Simulation summary

Crystal & Space group & System & Method & Remark & γ$_{surf}$ [J m⁻²] \\
\hline
As$_3$Ga$_2$In & C222$_1$ & (110) face, 16.5 Å slab & HISS & doubtful: it includes the strain energy of another functional's geometry & 1.03 \\